| crystal | space group | theory | result |
|---|---|---|---|
| TlNiCo₃O₈ | C2/m, monoclinic | r²SCAN+U shifted to the HSE06 gap | static refractive index n(0) 2.75; ε_inf 7.54; RI at 589 nm 3.17; static electronic birefringence 0.406; 589 nm birefringence 0.494; optical absorption edge at 1 μm⁻¹ (direct transitions only) 1.60 eV |
| LaAu₄Ga₂Al | R3̄m, rhombohedral | r2SCAN meta-GGA | closest Au–Ga contact distance 2.60 Å; closest Au–Al contact distance 2.62 Å; closest La–Au contact distance 3.21 Å |
| CsCaHfF7 | Cmcm | r2SCAN meta-GGA | theoretical band-gap energy 7.5 eV |
| Y₂In₃Sn₃ | Pmmm, orthorhombic | r2SCAN meta-GGA | compression modulus 62 GPa |
| Mg₁₄FeGa | Amm2, orthorhombic | r2SCAN meta-GGA | electronic DOS at the Fermi energy 0.39 per eV per atom |
| LuCu₆O₈ | Fm3̄m, cubic | HSE06 hybrid DFT | largest sphere-integrated Cu moment magnitude 0.70 μ_B; largest sphere-integrated O moment magnitude 0.19 μ_B |
| KSrNb₂O₆F | Immm, orthorhombic | GW (G0W0 from r²SCAN) | theoretical band-gap energy 3.9 eV |
| Sc₃MgRh₄ | R3̄m, rhombohedral | r2SCAN meta-GGA | ΔEf -1.0 eV per atom |
| MgAg8In2 | C2/m | r2SCAN meta-GGA | optical absorption per unit volume of a small spherical particle in water between 400 and 700 nm 16 μm²/μm³; optical absorption per unit volume of a small spherical particle in water between 700 and 1350 nm 2.1 μm²/μm³ |
| RaAg₄S₃ | Cmcm, orthorhombic | r2SCAN meta-GGA | principal component of the electric field gradient at the radium site 7.67 ×10²¹ V/m²; asymmetry parameter of the electric field gradient at Ra 0.15 |
| YAu₄Zn | C2/m, monoclinic | r2SCAN meta-GGA | reflectivity at 450 nm 50 %; reflectivity at 550 nm 64 %; reflectivity at 633 nm 70 %; reflectivity at 650 nm 71 % |
| VMn2Pd9 | P4/mmm | r2SCAN meta-GGA | total magnetic moment per atom 0.7 Bohr magnetons per atom |
| Sr₂CoPtN | P4/mmm, tetragonal | r2SCAN meta-GGA | electronic DOS at the Fermi energy 0.035 per eV per atom |
| Rh5Be7 | Immm | r2SCAN meta-GGA | ωp 5.10 eV; Fermi velocity vF (rms) 6.69 ×10⁵ m/s; resistivity–mean free path product (ρλ) 13.6 ×10⁻¹⁶ Ω m²; lowest plasma frequency ωp 4.58 eV; maximum plasma frequency 5.92 eV; product of bulk resistivity and mean free path (ρ0λ) along the optimal axis 11.4 ×10⁻¹⁶ Ω m² |
| CaFe3Si2 | P6/mmm | r2SCAN meta-GGA | average partial charge on calcium by Bader partitioning 1.34 e; average partial charge on iron by Bader partitioning -0.13 e; average partial charge on silicon by Bader partitioning -0.48 e |
| KEuSiS4 | P21 | r2SCAN meta-GGA | d ln M/d ln V 0.09; bulk modulus under hydrostatic loading 22.0 GPa |